- H/Si(110) (H-capped everywhere but the reacting site), band of the symmetric As-H stretch of AsH2 bonded to Si (mixed with the Si-H stretch of SiH bonded to three Si; one mode per cell) at the reacting site after the step AsH3(g) → AsH2* + H* (at two bonded surface atoms (bare Si and bare Si)), cell covering 1.3 square nanometres: rev-vdW-DF2 (remark: the product may have lower forms) ⟨d⟩ of the stretching bonds 1.535 Å
- α-cristobalite SiO2(101) with 4.9 single silanols per nm², band of the Hf-Cl stretch of Cl bonded to Hf (one mode per cell) at the reacting site after the step O-HfCl3* + NH3 → O-HfCl2(NH2)* + HCl (earlier: HfCl4 binds at O-H and loses Cl as HCl), 1.6 nm² cell: GGA-PBEsol (remark: the product may have lower forms) ⟨d⟩ of the stretching bonds 2.324 Å